According to LDA, the (10-10) surface plane of Ta<sub>2</sub>Fe<sub>3</sub>Co (space group No. 194) (12.2 Å film) has a magnetization M of 0.87 μB/atom.